[DFT (r2SCAN)] Ga2O3 in the amorphous state, O atom (bonded to 3 Ga; 2.65 Å from the defect) at interstitial H (charge -1; as H on metal; nearest metals Ga at 1.6 Å, Ga at 2.5 Å, Ga at 3.0 Å, Ga at 3.2 Å and Ga at 3.3 Å) (remark: not checked against measurements; a learned potential made the glass; usually not the lowest form at this charge; includes a lasting rearrangement of the glass; without the cell's charged background, about 0.2 eV higher per unit of positive charge; with the core hole its sign may differ): O 1s XPS binding energy shift (initial-state approximation) referenced to the mean of all O sites in the defect-free film = -0.86 eV, ΔE_B(O 1s, initial state) with respect to the same site in the defect-free cell = -0.58 eV
[DFT (r2SCAN)] amorphous In-Zn oxide (In:Zn = 5:1), O atom (of a hydroxyl; neighbours In at 2.26 Å (which has 6 O), In at 2.30 Å (5 O), In at 2.33 Å (6 O); H at 1.007 Å; 1.01 Å from the defect) at interstitial H (charge +1; as a hydroxyl; nearest metals In at 2.6 Å, In at 2.7 Å, In at 2.8 Å, In at 2.9 Å and In at 3.0 Å) (remark: not checked against measurements; a learned potential made the glass; without the cell's charged background, about 0.2 eV higher per unit of positive charge; with the core hole its sign may differ): O 1s XPS binding energy shift (initial-state approximation) referenced to the mean of all O sites in the defect-free film = 0.74 eV, ΔE_B(O 1s, initial state) with respect to the same site in the defect-free cell = 1.16 eV
[DFT (r2SCAN)] amorphous In-Zn-O with In:Zn = 1:1, O atom (of a hydroxyl; neighbours In at 2.07 Å (which has 5 O), In at 2.30 Å (6 O), In at 2.47 Å (6 O); H at 1.010 Å; 1.01 Å from the defect) at interstitial H (charge +1; as a hydroxyl; nearest metals In at 2.6 Å, Zn at 2.6 Å, In at 2.6 Å, In at 2.7 Å and In at 3.2 Å) (remark: not checked against measurements; a learned potential made the glass; without the cell's charged background, about 0.2 eV higher per unit of positive charge; with the core hole its sign may differ): O 1s XPS binding energy shift (initial-state approximation) referenced to the mean of all O sites in the defect-free film = 0.66 eV, ΔE_B(O 1s, initial state) with respect to the same site in the defect-free cell = 0.68 eV
[DFT (r2SCAN)] amorphous In-Ga-Zn oxide (In:Ga:Zn = 10:1:1), O atom (bonded to 4 In; 3.15 Å from the defect) at an O vacancy (charge 0; the missing O was bonded to 2 In and 1 Ga; nearest metals In at 1.7 Å, Ga at 1.8 Å, In at 2.6 Å, Zn at 3.7 Å and Ga at 3.8 Å) (remark: not checked against measurements; a learned potential made the glass; with the core hole its sign may differ): O 1s XPS binding energy shift (initial-state approximation) referenced to the mean of all O sites in the defect-free film = 0.24 eV, ΔE_B(O 1s, initial state) with respect to the same site in the defect-free cell = -0.10 eV
[DFT (r2SCAN)] amorphous Ga-Zn-O with Ga:Zn = 1:5, O atom (bonded to 1 Ga and 3 Zn; to 1 Ga and 2 Zn without the defect; 3.00 Å from the defect) at an O vacancy holding two H (charge 0; as two H on metals; the missing O was bonded to 4 Zn; nearest metals Zn at 1.6 Å, Zn at 2.1 Å, Zn at 2.1 Å, Zn at 2.7 Å and Zn at 3.5 Å) (remark: not checked against measurements; a learned potential made the glass; includes a lasting rearrangement of the glass; with the core hole its sign may differ): O 1s XPS binding energy shift (initial-state approximation) referenced to the mean of all O sites in the defect-free film = -0.03 eV, ΔE_B(O 1s, initial state) with respect to the same site in the defect-free cell = 0.34 eV
[DFT (r2SCAN)] amorphous In-Zn-O with In:Zn = 2:1, O atom (bonded to 3 In and 1 Zn; 3.25 Å from the defect) at interstitial H (charge +1; as a hydroxyl; nearest metals Zn at 2.4 Å, In at 2.6 Å, In at 2.7 Å, In at 2.7 Å and Zn at 3.0 Å) (remark: not checked against measurements; a learned potential made the glass; includes a lasting rearrangement of the glass; without the cell's charged background, about 0.2 eV higher per unit of positive charge; with the core hole its sign may differ): O 1s XPS binding energy shift (initial-state approximation) referenced to the mean of all O sites in the defect-free film = -0.30 eV, ΔE_B(O 1s, initial state) with respect to the same site in the defect-free cell = 0.06 eV
[DFT (r2SCAN)] amorphous In-Ga oxide (In:Ga = 3:1), O atom (bonded to 3 In and 1 Ga; 2.43 Å from the defect) at an O vacancy (charge 0; the missing O was bonded to 2 In and 2 Ga; nearest metals Ga at 1.5 Å, Ga at 1.7 Å, In at 2.5 Å, In at 2.7 Å and In at 3.6 Å) (remark: not checked against measurements; a learned potential made the glass; with the core hole its sign may differ): O 1s XPS binding energy shift (initial-state approximation) referenced to the mean of all O sites in the defect-free film = 0.20 eV, ΔE_B(O 1s, initial state) with respect to the same site in the defect-free cell = 0.20 eV
[DFT (r2SCAN)] amorphous In-Ga-O with In:Ga = 2:1, O atom (bonded to 2 In and 1 Ga; 3.36 Å from the defect) at an O vacancy holding two H (charge 0; as two H on metals; the missing O was bonded to 2 In and 1 Ga; nearest metals Ga at 1.9 Å, In at 2.0 Å, In at 2.1 Å, In at 3.4 Å and In at 3.8 Å) (remark: not checked against measurements; a learned potential made the glass; the structure isn't a minimum in HSE06; includes a lasting rearrangement of the glass; with the core hole its sign may differ): O 1s XPS binding energy shift (initial-state approximation) referenced to the mean of all O sites in the defect-free film = -0.47 eV, ΔE_B(O 1s, initial state) with respect to the same site in the defect-free cell = -0.02 eV
[DFT (r2SCAN)] a-In–Ga–Zn–O with cation ratio In:Ga:Zn = 3:2:1, O atom (bonded to 2 Ga and 1 Zn; 3.32 Å from the defect) at interstitial H (charge +1; as a hydroxyl; nearest metals Ga at 2.4 Å, Ga at 2.6 Å, Ga at 2.6 Å, In at 2.6 Å and In at 2.9 Å) (remark: not checked against measurements; a learned potential made the glass; without the cell's charged background, about 0.2 eV higher per unit of positive charge; with the core hole its sign may differ): O 1s XPS binding energy shift (initial-state approximation) referenced to the mean of all O sites in the defect-free film = 0.63 eV, ΔE_B(O 1s, initial state) with respect to the same site in the defect-free cell = 0.08 eV
[DFT (r2SCAN)] amorphous In-Ga-O with In:Ga = 1:2, O atom (bonded to 3 Ga; 2.74 Å from the defect) at an O vacancy holding one H (charge -1; as H on metal; the missing O was bonded to 3 Ga; nearest metals Ga at 1.6 Å, Ga at 2.1 Å, Ga at 2.9 Å, In at 3.1 Å and In at 3.4 Å) (remark: not checked against measurements; a learned potential made the glass; metals trap two of the electrons, and in HSE06 such forms are almost never as stable as charge +1; includes a lasting rearrangement of the glass; without the cell's charged background, about 0.2 eV higher per unit of positive charge; with the core hole its sign may differ): O 1s XPS binding energy shift (initial-state approximation) referenced to the mean of all O sites in the defect-free film = 0.43 eV, ΔE_B(O 1s, initial state) with respect to the same site in the defect-free cell = 0.23 eV
[DFT (r2SCAN)] amorphous Ga-Zn-O with Ga:Zn = 5:1, O atom (bonded to 2 Ga and 1 Zn; 3.39 Å from the defect) at an O vacancy holding two H (charge 0; as two H on metals; the missing O was bonded to 3 Ga; nearest metals Ga at 1.9 Å, Ga at 2.1 Å, Ga at 2.6 Å, Ga at 3.0 Å and Ga at 3.4 Å) (remark: not checked against measurements; a learned potential made the glass; with the core hole its sign may differ): O 1s XPS binding energy shift (initial-state approximation) referenced to the mean of all O sites in the defect-free film = 0.00 eV, ΔE_B(O 1s, initial state) with respect to the same site in the defect-free cell = 0.02 eV
[DFT (r2SCAN)] a-In–Ga–Zn–O with cation ratio In:Ga:Zn = 1:2:1, O atom (bonded to 2 In and 1 Ga; 2.96 Å from the defect) at interstitial H (charge -1; as H on metal; nearest metals In at 1.7 Å, Ga at 1.8 Å, Ga at 2.5 Å, Zn at 3.1 Å and Ga at 3.4 Å) (remark: not checked against measurements; a learned potential made the glass; usually not the lowest form at this charge; includes a lasting rearrangement of the glass; without the cell's charged background, about 0.2 eV higher per unit of positive charge; with the core hole its sign may differ): O 1s XPS binding energy shift (initial-state approximation) referenced to the mean of all O sites in the defect-free film = -0.37 eV, ΔE_B(O 1s, initial state) with respect to the same site in the defect-free cell = 0.11 eV
[DFT (r2SCAN)] amorphous In-Ga-Zn oxide (In:Ga:Zn = 1:3:6), O atom (bonded to 1 In, 1 Ga and 1 Zn; 3.34 Å from the defect) at interstitial H (charge -1; as a hydroxyl; nearest metals Zn at 2.4 Å, Zn at 2.4 Å, Ga at 2.6 Å, In at 2.7 Å and Ga at 3.0 Å) (remark: not checked against measurements; a learned potential made the glass; metals trap two of the electrons, and in HSE06 such forms are almost never as stable as charge +1; includes a lasting rearrangement of the glass; without the cell's charged background, about 0.2 eV higher per unit of positive charge; with the core hole its sign may differ): O 1s XPS binding energy shift (initial-state approximation) referenced to the mean of all O sites in the defect-free film = -0.47 eV, ΔE_B(O 1s, initial state) with respect to the same site in the defect-free cell = -0.63 eV
[DFT (r2SCAN)] a-In–Ga–Zn–O with cation ratio In:Ga:Zn = 3:1:2, O atom (bonded to 1 In and 2 Zn; 3.92 Å from the defect) at interstitial H (charge +1; as a hydroxyl; nearest metals Zn at 2.5 Å, In at 2.5 Å, In at 2.8 Å, In at 2.9 Å and Ga at 2.9 Å) (remark: not checked against measurements; a learned potential made the glass; without the cell's charged background, about 0.2 eV higher per unit of positive charge; with the core hole its sign may differ): O 1s XPS binding energy shift (initial-state approximation) referenced to the mean of all O sites in the defect-free film = -0.20 eV, ΔE_B(O 1s, initial state) with respect to the same site in the defect-free cell = 0.10 eV
[DFT (r2SCAN)] amorphous In-Ga-O with In:Ga = 1:5, O atom (bonded to 3 Ga; 3.29 Å from the defect) at an O vacancy holding one H (charge +1; as H on metal; the missing O was bonded to 1 In and 2 Ga; nearest metals Ga at 1.8 Å, In at 2.3 Å, Ga at 3.0 Å, Ga at 3.6 Å and Ga at 3.7 Å) (remark: not checked against measurements; a learned potential made the glass; includes a lasting rearrangement of the glass; without the cell's charged background, about 0.2 eV higher per unit of positive charge; with the core hole its sign may differ): O 1s XPS binding energy shift (initial-state approximation) referenced to the mean of all O sites in the defect-free film = 0.25 eV, ΔE_B(O 1s, initial state) with respect to the same site in the defect-free cell = -0.05 eV
[DFT (r2SCAN)] a-In–Ga–Zn–O with cation ratio In:Ga:Zn = 4:1:1, O atom (neighbours Ga at 1.86 Å (which has 4 O), Zn at 1.96 Å (4 O), In at 2.07 Å (5 O)), pristine structure from quench run 7 (remark: not checked against measurements; a learned potential made the glass): O 1s XPS binding energy shift (initial-state approximation) referenced to the mean of all O sites in the defect-free film = 0.17 eV